Simulation summary

We ran r²SCAN on r²SCAN+rVV10 geometries on an N atom (in H7NSi3; bonded to 3 Si, and to Al of the surface) of reacted trisilylamine (split into H7NSi3 (on Al and Ni) and 2 × H (on Ni)) on NiAl(110) (clean surface) (surface coverage 1.08 nm⁻²) (remark: other products may be lower) and found that its ground-state Bader charge of N is -2.38 e, its N Bader charge (core-hole state, incl. hole charge) is -1.82 e and its number of electrons gained by the adsorbate on core-hole formation from Bader analysis, which overestimates the charge transfer is 0.82. When a Cᵢ center in Nb1 Si2 in P6₂22, No. 180 is calculated with DFT-r2SCAN (remark: not checked against measurements), the formation energy relative to the most stable C site in the extreme Nb-rich limit, where a native defect has zero formation energy is 0.46 eV, the formation energy relative to the most stable C site in the extreme Si-rich limit, where a native defect has zero formation energy is 0.36 eV and the E_f − E_f,min for C sites at mid-range chemical potentials is 0.00 eV. When the gas-phase dissociation MoOCl(NMe2) → MoO(NMe2) + Cl is calculated with PBE0-D3(BJ)//ωB97X-D3(BJ) (remark: not checked against measurements; a ground state's spin is unsure), the BDE at 0 K is 4.42 eV. We ran DFT-HSE06 on amorphous indium zinc oxide (In:Zn = 5:1 in atomic ratio) with interstitial hydrogen (E_F = E_CBM, μ = ½E(H₂)) (remark: a learned potential made the glass; the activation energy is too high, to judge by measurements) and found that its σ(E_f,min + E_m,LR) over samples, q = +1 is 0.11 eV. We ran TASK on r²SCAN+rVV10 geometries on the Ru/o-Hf₀.₅Zr₀.₅O₂/Ru stack in short circuit ((111)-oriented Pca2_1 film, (0001)-oriented metal) (6 cation planes thick, ordered alloy, hcp Ru strained to fit the film, abrupt single-domain model, polarization counted from cubic fluorite, with 1/2 O added and 1/2 H added for each outermost cation at its top interface, polarized away from the top interface) (remark: the same calculation in HSE06 missed its lab check) and found that its conduction-band offset from the electrode Fermi level (P away from the interface) is 2.76 eV, its electron injection barrier at the electrode to which the polarization points is 2.46 eV, its Φ_p (P pointing away from the interface) is 2.56 eV and its E_F − E_V at the interface that the polarisation points towards is 2.86 eV. We ran HSE06-D3(BJ)//r²SCAN+rVV10 on the reaction O-[C2H6ClSi]* + Hf(NMe2)4 → O-Hf(NMe2)3* + [C2H6ClSi]NMe2 (Hf(NMe2)4 = tetrakis(dimethylamido)hafnium) at a full inhibitor layer of dichlorodimethylsilane (bound by SiMe2Cl2 + H* → SiC2H6Cl* + HCl; 2.8 per nm²), less one molecule per cell, on amorphous SiO2 with 4.1 OH per nm² (1.45 nm² cell) (remark: not checked against measurements; from a constrained structure, not a true saddle; one patch of a glass that a learned potential made; the slab has a lower form; the true top may be higher) and found that its saddle-point energy relative to the isolated reactants is 0.03 eV and its barrier height measured from the adsorbed state is 0.93 eV. When an In atom (neighbours O at 2.08, 2.13, 2.16, 2.20 and 2.23 Å; nearest metal In at 3.08 Å; 4.96 Å from the defect) at an O vacancy holding one H (charge 0; as H on metal; the missing O was bonded to 3 In; nearest metals In at 2.1 Å, In at 2.5 Å, In at 2.5 Å, In at 3.3 Å and In at 3.6 Å) in In₂O₃ in the amorphous state is calculated with LAK on r²SCAN geometries (remark: a learned potential made the glass; it may ionize in a larger cell; this form is never the stable one in HSE06), the l = 0 component of the spin population in the atom's PAW augmentation sphere is 0.003 electrons, the on-site p spin magnetisation within the PAW radius is 0.002 electrons and the d-orbital spin population in the atom's PAW sphere is 0.001 electrons. We ran r²SCAN+rVV10//rev-vdW-DF2 on the reaction CH3O* → HCHO* + H* on Ni-terminated δ-Ni2Si(100) (axes b < a < c) (remark: the same calculation in rev-vdW-DF2 missed its lab check) and found that its reaction barrier measured from the adsorbed reactant is 1.01 eV.